HSE06 run on Y-Rh-Cu-Ga compound YRh4CuGa2 [P4/mmm], cadmium dopant on a gallium site (CdGa) (14-fold site), sublattice concentration 1/8 finished: density of states within about 0.4 eV of the Fermi level = 0.354 states/eV per atom
TM run on titanium palladium sulfide (Ti4PdS8) [I-4m2], (001)-oriented surface, 9.9 Å thin film (remark: doubtful: it includes the strain energy of another functional's geometry) finished: surface energy = 0.4 J/m²
PET-OMat-S (machine-learned potential) run on Sc-Fe-Co compound Sc2FeCo3 [P63/mmc] finished: volume = 14 Å³ per atom
HSE06 run on Y-Ir-Ga compound Y2IrGa [P4/mmm], neutral yttrium vacancy (VY), 32-atom supercell finished: density of states within about 0.4 eV of the Fermi level = 0.481 states/eV per atom
HSE06 run on cadmium thallium antimonide (Cd3Tl2Sb3) [P-1], selenium dopant on an antimony site (SeSb) (next to 3 Cd and 1 Sb), sublattice concentration 1/12 finished: calculated widest gap near the Fermi level = 0.274 eV, calculated gap between filled and empty levels = 0.000 eV
r2SCAN+SOC run on Au-Cu-Li compound Au4Cu2Li3 [C2/m] finished: calculated band gap = 0.0 eV
PBEsol run on Hg2S4SeZn3 [I-4m2] finished: mean electron effective mass = 0.08 electron masses
PBEsol+SOC run on lead iron hafnium oxide (PbFe2HfO6) [Amm2] (remark: not the ground state) finished: largest spin moment on one atom = 3.886 μB, largest orbital moment on one atom, in size = 0.016 μB
SevenNet-l3i5 (machine-learned potential) run on Ti-Ag compound TiAg4 [I4/m], (100)-oriented surface, 6.4 Å thin film finished: surface energy = 1.2 J/m²
PET-OMat-S (machine-learned potential) run on Fe-Co compound Fe5Co [P4/mmm], copper dopant on a cobalt site (CuCo), sublattice concentration 1/4 finished: substitution energy = 0.8 eV
r2SCAN run on Sn4As3S [Cmmm], neutral As vacancy (site 2 of 2), 32-atom cell finished: mean outward shift of the defect site's first shell of neighbours = -0.007 Å, largest shift of a host atom = 0.200 Å
MGGAC run on CdHg2S2Se [C2], bromine dopant on a selenium site (BrSe), sublattice concentration 1/4 finished: calculated widest gap near the Fermi level = 0.998 eV, calculated gap between filled and empty levels = 0.000 eV
PET-OMat-S (machine-learned potential) run on Ga2NP [P-4m2], neutral phosphorus vacancy (VP), pure-element reservoirs, 32-atom supercell finished: formation energy = 2.1 eV
vdW-DF2 run on barium calcium zinc oxide (BaCaZn4O6) [C2/m] (remark: doubtful: it includes the strain energy of another functional's geometry) finished: formation energy = -2.1 eV per atom
PBEsol+DMFT run on BaO8S2V [R-3], chromium dopant on a vanadium site (Cr_V), sublattice concentration 1/4 finished: largest lasting moment of a d shell in the paramagnet = 3.908 μB, largest instantaneous moment of a d shell = 3.944 μB
MS-PBEl run on Co-Ni-Cu-Al compound CoNi3Cu2Al6 [Amm2], neutral copper vacancy (VCu) (14-fold site), 24-atom supercell finished: density of states within about 0.4 eV of the Fermi level = 0.409 states/eV per atom
PBEsol run on Ag-In compound Ag2In3 [C2/m] finished: bulk modulus = 64 GPa
HISS run on calcium lanthanum palladium germanide (CaLaPd4Ge2) [P-6m2], tin dopant on a germanium site (SnGe), sublattice concentration 1/8 finished: density of states within about 0.4 eV of the Fermi level = 0.442 states/eV per atom
r2SCAN run on Hf-Ru-Rh compound Hf2RuRh [P4/mmm], (110)-oriented surface, 4.5 Å thin film finished: mean distance to the nearest neighbour = 2.628 Å, distance between the film's outermost nuclei = 2.253 Å, shortest distance between two atoms = 2.619 Å
PBEsol run on tantalum niobium oxide (TaNbO5) [P21/m], (010)-oriented surface, 7.7 Å thin film finished: calculated band gap = 2.4 eV
PBEsol run on Sc-Hf-In compound Sc2HfIn [P4/mmm] finished: elastic constant C13 = 69.84 GPa, elastic constant C33 = 100.5 GPa, elastic constant C44 = 80.01 GPa, Poisson's ratio (Hill average) = 0.255, longitudinal speed of sound in a polycrystal = 4.448 km/s, transverse speed of sound in a polycrystal = 2.551 km/s
r2SCAN run on Mg-Zr-Mo compound MgZr2Mo [P4/mmm], neutral hydrogen interstitial defect (H_i), pure-element reservoirs, 32-atom supercell finished: formation energy = -0.5 eV
r2SCAN run on In2AlN3 [P3m1], neutral In vacancy (site 3 of 4), 36-atom cell finished: net spin moment of the cell = 2.999 μB
WC run on TlCdBr3 [Pnma], (001) surface, 22.8 Å film finished: ionization potential = 6.2 eV
r2SCAN run on beryllium copper silver chloride (BeCuAgCl4) [I-4] (remark: doubtful) finished: hole mass (harmonic mean over directions) = 3.169 m_e
PET-OMat-S (machine-learned potential) run on scandium gallium chromium oxide (ScGa2CrO6) [R3] finished: bulk modulus = 181 GPa
r2SCAN run on scandium zirconium nitride (ScZr4N) [P-1], neutral zirconium interstitial (Zr_i), 36-atom supercell finished: density of states within about 0.4 eV of the Fermi level = 0.840 states/eV per atom
r2SCAN+D3(BJ) run on F2O6P2Ti [P-3m1], two-dimensional (2D) nanosheet, 3 ML finished: mean electron effective mass = 1.04 electron masses
SevenNet-0 (machine-learned potential) run on NbC (niobium(IV) carbide) [Amm2] finished: elastic constant C44 = 85.78 GPa, Poisson's ratio (Hill average) = 0.302, longitudinal speed of sound in a polycrystal = 7.332 km/s, transverse speed of sound in a polycrystal = 3.904 km/s, elastic Debye temperature = 568.9 K [measured: NbC (Fm-3m): Debye temperature 742 K (from elastic constants, per gram-atom of alloy); NbC (fcc, Fm-3m): Poisson's ratio 0.21]
vdW-DF3-opt2 run on Ag-Cu compound Ag3Cu [R-3m] finished: density of states within about 0.2 eV of the Fermi level = 0.273 states/eV per atom, mean Fermi velocity = 12.77 10⁵ m/s
HSE06 run on MnPd4Cu2Ni2 [Imm2] finished: density of states within about 0.4 eV of the Fermi level = 0.249 states/eV per atom, spin polarisation near the Fermi level = -14.57 %, largest spin moment on one atom = 4.183 μB
PBEsol run on barium gold nitride (Ba8AuN2) [C2/m] finished: formation energy = -0.4 eV per atom